monoclinic N8Nd4SmTa2Tb (C2/m) was studied in r²SCAN, where its shear elastic modulus equals 123 GPa and its modulus of elasticity equals 303 GPa.
Within r²SCAN, tetragonal Ru2TaGe (ruthenium tantalum germanide) (I4/mmm) is found to have a density ρ of 12.91 g cm⁻³, a decomposition energy ΔEd (compound minus competing phases) of 33 meV/atom, a cohesive energy Ec of 6.51 eV per atom and a Fermi-level density of states of 0.34 per eV per atom.
The (100) surface of Ti7WC8 (P4332) was studied in RPBE, where its RPBE ΔE_ads(*H) equals -0.22 eV.
orthorhombic CsNb2O4 (cesium niobium oxide) (Pmm2) (compare: mixture) was studied in PBEsol against the same mixture relaxed again, where its PBEsol decomposition energy ΔE_decomp (compound minus competing-phase mixture) equals -25 meV/atom.